## Sn₄Cd₂S₃Te₃ [P2/m]
r2SCAN results
volume: 27.8 Å³/atom

## Cu₂InGaSe₄ [I4̄]
PBEsol results
lattice constant a: 5.615 Å
lattice constant c: 12.28 Å
density: 5.383 g/cm³
mean distance to the nearest neighbour: 2.328 Å

## InAl₃As₂P₂ [Pm]
PBEsol results
volume: 22.8 Å³/atom

## Ti₅Co₆Cu [Immm], [001] axis strained uniaxially by +3%
HSE06 results
computed band gap: 0.00 eV